First-principles data

| Crystal | Space group | Method | Result |
|---|---|---|---|
| Pt$_{12}$In$_3$Bi | No. 123 | r²SCAN | interband ε2 (3 eV) 19; interband ε2 (5 eV) 6.8 |
| CeZn$_{11}$ | No. 141 | r²SCAN | interband ε2 (3 eV) 20; interband ε2 (5 eV) 5.0 |
| Ti$_3$NbSn$_2$ | No. 65 | r²SCAN | interband ε2 (3 eV) 16; interband ε2 (5 eV) 11 |
| Y6GeP2S3 | C2/m | r²SCAN | interband ε2 (0.5 eV) 3.7; interband ε2 (0.75 eV) 1.8; interband ε2 (1 eV) 2.1; interband ε2 (1.25 eV) 2.2; interband ε2 (1.5 eV) 3.0; interband ε2 (2 eV) 5.8 |
| Nb$_3$Mo$_2$Rh | No. 65 | r²SCAN | interband ε2 (3 eV) 22; interband ε2 (5 eV) 17 |
| Ca$_2$Pt$_3$CuAs$_4$ | No. 115 | r²SCAN | interband ε2 (0.5 eV) 36; interband ε2 (0.75 eV) 41; interband ε2 (1 eV) 39; interband ε2 (1.25 eV) 28; interband ε2 (1.5 eV) 21; interband ε2 (2 eV) 8.1 |
| Ba2RhSb | Amm2 | r2SCAN+rVV10 | interband ε2 (3 eV) 7.8; interband ε2 (5 eV) 5.1 |
| Ni9Ge4B2 | I-42m | r²SCAN | interband ε2 (0.5 eV) 56; interband ε2 (0.75 eV) 41; interband ε2 (1 eV) 36; interband ε2 (1.25 eV) 32; interband ε2 (1.5 eV) 27; interband ε2 (2 eV) 20 |